DFT results

formula & case & functional & remark & relative TS energy (separated reactants = 0) [eV] \\
\hline
amorphous SiO2 with 1.4 free OH per nm² & etch step (*O)3Si(OH) + H2O(g) → (*O)2Si(OH)2 + *OH (H2O breaking the Si-O back bond), at the Si that starts bonded to O at 1.62, O at 1.64, O at 1.64 and O at 1.66 Å, whose 1.66 Å bond breaks, 1.45 nm² cell & HSE06-D3(BJ)//r²SCAN+rVV10 with a ωB97M-V cluster correction & r2SCAN+rVV10 missed its lab check on barriers; a higher saddle may lie on the way; one patch of a glass that a learned potential made; one site of one small amorphous model; other bonds change too; the barrier may be largely the molecule's release from another site; the surface is metastable, as it has a lower form & 0.07 \\